DFT results

When trigonal FeAlTeO<sub>6</sub> (P-31c) (for T = 600 K) is calculated with r2SCAN+U, the phonon thermal conductivity along the a axis is 5.8 W/mK, the b-axis lattice thermal conductivity is 5.8 W/mK and the c-axis lattice thermal conductivity is 5.3 W/mK.
When monoclinic K<sub>2</sub>Y<sub>4</sub>Cu<sub>4</sub>Se<sub>9</sub> (C2/m) (for T = 300 K) is calculated with r²SCAN, the phonon thermal conductivity along the a axis is 1.1 W/mK, the b-axis lattice thermal conductivity is 2.0 W/mK and the c-axis lattice thermal conductivity is 0.99 W/mK.
We ran r2SCAN+rVV10 on monoclinic Ba<sub>2</sub>Zn<sub>2</sub>P<sub>3</sub> (C2/m) (for T = 300 K) and found that its lattice thermal conductivity κ<sub>L</sub> is 1.3 W/mK, its isotopically pure lattice thermal conductivity is 1.3 W/mK, its polycrystalline lattice thermal conductivity (100 nm grain size) is 1.0 W/mK, its phonon thermal diffusivity D<sub>ph</sub> is 0.82 mm²/s, its volumetric heat capacity at constant volume is 1.61 MJ/(m³ K) and its heat-capacity-weighted anharmonic linewidth-to-frequency ratio in percent is 4.2.
We ran r2SCAN+rVV10 on tetragonal Ba<sub>2</sub>Ca<sub>2</sub>BiPO (I4mm) (for T = 600 K) and found that its phonon thermal conductivity along the a axis is 1.7 W/mK, its b-axis lattice thermal conductivity is 1.7 W/mK and its c-axis lattice thermal conductivity is 0.73 W/mK.
When triclinic CuZrF<sub>6</sub> (copper(II) hexafluorozirconate) (P-1) (for T = 300 K) is calculated with r²SCAN, the phonon thermal conductivity along the a axis is 2.3 W/mK, the b-axis lattice thermal conductivity is 1.9 W/mK and the c-axis lattice thermal conductivity is 2.8 W/mK.
We ran r2SCAN+rVV10 on trigonal TiP<sub>2</sub>O<sub>6</sub>F<sub>2</sub> (P-3) (for T = 300 K) and found that its phonon thermal conductivity along the a axis is 4.9 W/mK, its b-axis lattice thermal conductivity is 4.9 W/mK and its c-axis lattice thermal conductivity is 1.2 W/mK.
When Al2BiS4 (No. 126) (at a temperature of 600 K) is calculated with r²SCAN, the phonon thermal conductivity along the a axis is 1.9 W/mK, the b-axis lattice thermal conductivity is 1.9 W/mK and the c-axis lattice thermal conductivity is 4.2 W/mK.
We ran r²SCAN on cubic Bi<sub>3</sub>Al<sub>5</sub>S<sub>12</sub> (Ia-3d) (for T = 300 K) and found that its lattice thermal conductivity κ<sub>L</sub> is 0.86 W/mK, its isotopically pure lattice thermal conductivity is 0.87 W/mK, its polycrystalline lattice thermal conductivity (100 nm grain size) is 0.82 W/mK, its phonon thermal diffusivity D<sub>ph</sub> is 0.50 mm²/s, its volumetric heat capacity at constant volume is 1.72 MJ/(m³ K) and its heat-capacity-weighted anharmonic linewidth-to-frequency ratio in percent is 6.6.
We ran r²SCAN on triclinic YSc<sub>3</sub>(BO<sub>3</sub>)<sub>4</sub> (P-1) (for T = 300 K) and found that its phonon thermal conductivity along the a axis is 7.6 W/mK, its b-axis lattice thermal conductivity is 7.3 W/mK and its c-axis lattice thermal conductivity is 7.0 W/mK.
When rhombohedral NaGdSe<sub>2</sub> (R-3m) (for T = 300 K) is calculated with r2SCAN+rVV10, the lattice thermal conductivity κ<sub>L</sub> is 3.8 W/mK, the isotopically pure lattice thermal conductivity is 3.9 W/mK, the polycrystalline lattice thermal conductivity (100 nm grain size) is 3.0 W/mK, the phonon thermal diffusivity D<sub>ph</sub> is 2.4 mm²/s, the volumetric heat capacity at constant volume is 1.56 MJ/(m³ K) and the heat-capacity-weighted anharmonic linewidth-to-frequency ratio in percent is 1.7.
We ran r²SCAN on Ag2AlF5 (Immm) (at 300 K) and found that its phonon thermal conductivity along the a axis is 3.6 W/mK, its b-axis lattice thermal conductivity is 2.0 W/mK and its c-axis lattice thermal conductivity is 1.3 W/mK.
We ran r²SCAN on LiScF4 (I41/a) (at 600 K) and found that its lattice thermal conductivity κ<sub>L</sub> is 3.0 W/mK, its isotopically pure lattice thermal conductivity is 3.0 W/mK, its polycrystalline lattice thermal conductivity (100 nm grain size) is 2.8 W/mK, its phonon thermal diffusivity D<sub>ph</sub> is 0.80 mm²/s, its volumetric heat capacity at constant volume is 3.78 MJ/(m³ K) and its heat-capacity-weighted anharmonic linewidth-to-frequency ratio in percent is 7.9.
When ZnAlON (Pca21) (at 600 K) is calculated with r²SCAN, the lattice thermal conductivity κ<sub>L</sub> is 12 W/mK, the isotopically pure lattice thermal conductivity is 13 W/mK, the polycrystalline lattice thermal conductivity (100 nm grain size) is 6.2 W/mK, the phonon thermal diffusivity D<sub>ph</sub> is 3.6 mm²/s, the volumetric heat capacity at constant volume is 3.39 MJ/(m³ K) and the heat-capacity-weighted anharmonic linewidth-to-frequency ratio in percent is 1.8.
We ran r²SCAN on GaSbO4 (Cmmm) (at 600 K) and found that its phonon thermal conductivity along the a axis is 16 W/mK, its b-axis lattice thermal conductivity is 8.4 W/mK and its c-axis lattice thermal conductivity is 19 W/mK.
When Na3Ca3AlP4 (P63mc) (at 300 K) is calculated with r²SCAN, the lattice thermal conductivity κ<sub>L</sub> is 1.9 W/mK, the isotopically pure lattice thermal conductivity is 1.9 W/mK, the polycrystalline lattice thermal conductivity (100 nm grain size) is 1.4 W/mK, the phonon thermal diffusivity D<sub>ph</sub> is 1.2 mm²/s, the volumetric heat capacity at constant volume is 1.64 MJ/(m³ K) and the heat-capacity-weighted anharmonic linewidth-to-frequency ratio in percent is 2.7.
We ran r2SCAN+rVV10 on rhombohedral In<sub>2</sub>Se<sub>3</sub> (indium(III) selenide) (R-3c) (for T = 600 K) and found that its phonon thermal conductivity along the a axis is 1.1 W/mK, its b-axis lattice thermal conductivity is 1.1 W/mK and its c-axis lattice thermal conductivity is 1.2 W/mK.
When CuO (I4/m) (at 300 K) is calculated with r²SCAN, the phonon thermal conductivity along the a axis is 18 W/mK, the b-axis lattice thermal conductivity is 18 W/mK and the c-axis lattice thermal conductivity is 41 W/mK. Experimentally, CuO (C2/c) has a thermal conductivity of 13.5 W/(m K) (298 K).
We ran r2SCAN+U on monoclinic MnTiO<sub>4</sub> (P2<sub>1</sub>/c) (for T = 600 K) and found that its phonon thermal conductivity along the a axis is 6.4 W/mK, its b-axis lattice thermal conductivity is 5.8 W/mK and its c-axis lattice thermal conductivity is 7.1 W/mK.
When trigonal ZnO (zinc oxide) (P3m1) (for T = 300 K) is calculated with r²SCAN, the lattice thermal conductivity κ<sub>L</sub> is 36 W/mK, the isotopically pure lattice thermal conductivity is 39 W/mK, the polycrystalline lattice thermal conductivity (100 nm grain size) is 17 W/mK, the phonon thermal diffusivity D<sub>ph</sub> is 13 mm²/s, the volumetric heat capacity at constant volume is 2.81 MJ/(m³ K) and the heat-capacity-weighted anharmonic linewidth-to-frequency ratio in percent is 0.75. As measured, ZnO (hexagonal, P63mc) has a thermal conductivity of 54 W/(m K) (300 K, mean over crystal axes).
We ran r²SCAN on tetragonal CaWO<sub>4</sub> (calcium tungstate) (I4<sub>1</sub>/a) (for T = 600 K) and found that its lattice thermal conductivity κ<sub>L</sub> is 1.7 W/mK, its isotopically pure lattice thermal conductivity is 1.7 W/mK, its polycrystalline lattice thermal conductivity (100 nm grain size) is 1.6 W/mK, its phonon thermal diffusivity D<sub>ph</sub> is 0.58 mm²/s, its volumetric heat capacity at constant volume is 2.91 MJ/(m³ K) and its heat-capacity-weighted anharmonic linewidth-to-frequency ratio in percent is 5.6.
When SnAgLa3S7 (No. 173) (at a temperature of 300 K) is calculated with r²SCAN, the lattice thermal conductivity κ<sub>L</sub> is 1.6 W/mK, the isotopically pure lattice thermal conductivity is 1.6 W/mK, the polycrystalline lattice thermal conductivity (100 nm grain size) is 1.2 W/mK, the phonon thermal diffusivity D<sub>ph</sub> is 1.0 mm²/s, the volumetric heat capacity at constant volume is 1.60 MJ/(m³ K) and the heat-capacity-weighted anharmonic linewidth-to-frequency ratio in percent is 2.2.
We ran r2SCAN+U on ilmenite-type ZnMnO<sub>3</sub> (for T = 600 K) and found that its phonon thermal conductivity along the a axis is 5.7 W/mK, its b-axis lattice thermal conductivity is 5.7 W/mK and its c-axis lattice thermal conductivity is 3.5 W/mK.
When orthorhombic NiSO<sub>4</sub> (nickel sulfate) (Pmn2<sub>1</sub>) (for T = 600 K) is calculated with r2SCAN+U, the phonon thermal conductivity along the a axis is 3.2 W/mK, the b-axis lattice thermal conductivity is 3.1 W/mK and the c-axis lattice thermal conductivity is 3.4 W/mK.
When rhombohedral BaSr<sub>2</sub>(PO<sub>4</sub>)<sub>2</sub> (R-3m) (for T = 300 K) is calculated with r²SCAN, the phonon thermal conductivity along the a axis is 1.8 W/mK, the b-axis lattice thermal conductivity is 1.8 W/mK and the c-axis lattice thermal conductivity is 1.9 W/mK.